{"compound": "In-site W complexed with added H near the boundary between amorphous Al2O3 and the (001) face of bixbyite In2O3", "system": "in bixbyite In2O3, 0.9 Å from interface 1", "method": "TASK", "remark": "one site in one model; a metastable level in HSE06; the passivant doesn't stay bonded at the defect; its depth differs with its charge; the same calculation in HSE06 missed its lab check", "transition level above valence band of bixbyite In2O3 (+2/+1) [eV]": 1.68}